r²SCAN run on Ni₂Fe₃ in Immm (remark: doubtful: it relaxed to a cell whose proportions differ from the given one's by over 8%) finished: formation energy = -0.05 eV atom⁻¹
mTASK run on In₅P₄As in I4̄m2 finished: harmonic average of the effective mass of holes over crystal directions = 0.189 mₑ
GGA-PBEsol run on Y2AsN in P4/mmm finished: formation energy = -1.26 eV atom⁻¹
vdW-DF3-opt1 run on MgZnGa in P6₃/mmc finished: average DOS within approximately ±0.2 eV of the Fermi level = 0.308 states/eV per atom
LDA run on NaHS in I4/m, -1.2% biaxial strain in the (001) plane finished: calculated lowest direct bandgap = 2.690 eV
rVV10 run on Au4H4Se3S in Cm finished: mean atomic volume = 20.7 Å³/atom
r²SCAN run on Ta3AlC2 in P63/mmc, +1.5% uniaxial strain along [0001], other dimensions held finished: mean NN distance = 2.314 Å, shortest bond length from Ta to its first coordination sphere = 2.194 Å, d_max from Ta to its first coordination shell = 2.218 Å
GGA-PBEsol run on Be₂Sn₂BiSb₃ in C2 finished: mean atomic volume = 28.2 Å³/atom
r²SCAN run on RbMgInBr₆ in P312, cell parameters taken from RbCdInBr₆ (remark: without LO-TO splitting) finished: top zone-centre optical mode = 239 cm-1
MACE-MPA-0 (machine-learned potential) run on RbScGeCl₆ in P312, -0.75% (101̄0) biaxial strain finished: energy difference ΔE with respect to the unstrained lattice = 0.196 meV/atom, direction-averaged in-plane stress σ_ip (positive for tension) = -0.128 GPa
r²SCAN run on Nb₄V₃WAl₄ in P2/m finished: crystal density = 7.146 g/cm^3, mean NN distance = 2.665 Å, length of lattice vector a = 4.993 Å, cell length b = 5.155 Å, c = 7.369 Å, interaxial angle β in the conventional cell = 90.51 degrees
r2SCAN+SOC run on RbKNa₂SeS in Imm2 finished: mean atomic volume = 28.5 Å³/atom
HSEsol run on Ni₃Sb in Pm3̄m finished: average DOS within approximately ±0.4 eV of the Fermi level = 0.503 states/eV per atom
GGA-PBEsol run on Pd₂B in C2/m, cell parameters taken from Ni₂B finished: λ_e-ph = 0.190, mean free path l_e of conduction electrons at 300 K = 24.60 nm
PET-OMat-S (machine-learned potential) run on Cd₃Hg₃Se₅Te in P3m1 finished: single-crystal elastic constant C44 = 12.06 GPa, Poisson's ratio (Voigt–Reuss–Hill average) = 0.344, longitudinal wave velocity of the polycrystalline aggregate = 3.035 km/s, aggregate shear-wave velocity V_S = 1.480 km/s, Debye temperature from elastic constants = 157.0 K
r²SCAN run on TaW₂Mo₅ in I4/mmm finished: length of lattice vector a = 6.342 Å, c = 6.342 Å, crystal density = 13.39 g/cm^3, mean NN distance = 2.746 Å
MS0 run on WSn₃S₆Te₂ in P3m1, cell parameters taken from WMo₃S₆Te₂ (remark: doubtful) finished: average DOS within approximately ±0.4 eV of the Fermi level = 0.285 states/eV per atom
r²SCAN run on Ge₃Si₇ in R3m, +1.5% (0001) biaxial strain finished: calculated bandgap energy = 0.65 eV; vs observed: Si0.7Ge0.3 (alloy, amorphous): optical gap 1.5 eV (film, hydrogenated (a-SiGe:H), Tauc plot)
rev-vdW-DF2 run on BN in Fmm2, under 1.5 GPa pressure finished: lowest Γ-point phonon frequency excluding acoustic modes (imaginary reported as negative) = 736.8 cm-1
r2SCAN+D3(BJ) run on gray As, under uniaxial strain of -1% in the [112̄0] direction (remark: without LO-TO splitting) finished: top zone-centre optical mode = 262 cm-1; vs observed: unstrained As (A7, R-3m): highest zone-centre phonon 257 cm⁻¹ (A1g mode, approximate, Raman spectroscopy)
GGA-PBEsol run on Ga₄S₄TeSe in Imm2 finished: Debye temperature from elastic constants = 247.2 K
PET-OMAD-S (machine-learned potential) run on Mg3ZnTe4 in P-43m, +1.5% biaxial strain in the (111) plane finished: mean atomic volume = 32.5 Å³/atom
GGA-PBEsol run on TaVMo₂ in C2/m finished: bulk resistivity at room temperature = 6.4 μΩ·cm
MACE-MPA-0 (machine-learned potential) run on akimotoite (MgSiO₃) in R3̄, +2.25% shear deformation between [112̄0] and [0001] finished: energy difference ΔE with respect to the unstrained lattice = 1.343 meV/atom, shear stress component = 2.111 GPa
HSE run on ZrSi3C4 in P-4m2, on the lattice of TiSi3C4 finished: calculated bandgap energy = 1.20 eV
r²SCAN run on La4Ag3Zn in P4/mmm, at 4 GPa finished: length of lattice vector a = 3.732 Å, c = 14.75 Å, crystal density = 7.635 g/cm^3, mean NN distance = 3.206 Å, shortest bond length from La to its first coordination sphere = 3.164 Å, d_max from La to its first coordination shell = 3.760 Å
r2SCAN+rVV10 run on CoNiGe₂Si₂ in R3̄m finished: mean atomic volume = 13.7 Å³/atom
HSE run on HgGa₄P₄S in R3m finished: calculated bandgap energy = 2.12 eV
HSE run on Mo₂S₃Se in Imm2 finished: formation energy = -0.64 eV atom⁻¹
HSE run on MgHg4S4Se in R3m finished: calculated bandgap energy = 0.76 eV
HSE run on NiAs-type MgS in P6₃/mmc finished: calculated bandgap energy = 4.44 eV
RS-DDH run on Ca₆ZrO₈ in Fm3̄m finished: calculated lowest direct bandgap = 6.866 eV